DFT results

Task: estimate the vdW-DF2 result for trigonal Ni4Ag5Sn3 (P3m1) (4.5 GPa).
Answer: D(E) averaged from about 0.4 eV below to about 0.4 eV above EF 0.492 states/eV per atom

Q: What does optB86b-vdW give for Ti3Ta3Ru4Cu2 (P-3m1) (remark: doubtful: the average over energy may be far from the value at the Fermi level itself, and can even change the other way)?
A: The D(E) averaged from about 0.4 eV below to about 0.4 eV above EF is 0.616 states/eV per atom.

Task: estimate the r²SCAN+D3(BJ) result for orthorhombic NbW2MoSe8 (Pmm2) ((010) plane strained biaxially by +1.5%, remaining dimensions unchanged) (remark: doubtful: the average over energy may be far from the value at the Fermi level itself, and can even change the other way).
Answer: D(E) averaged from about 0.4 eV below to about 0.4 eV above EF 0.234 states/eV per atom

Q: What does LDA give for monoclinic ZrPt3Se8 (P2/m) (under biaxial strain of +0.8% in the (001) plane)?
A: The D(E) averaged from about 0.4 eV below to about 0.4 eV above EF is 0.289 states/eV per atom.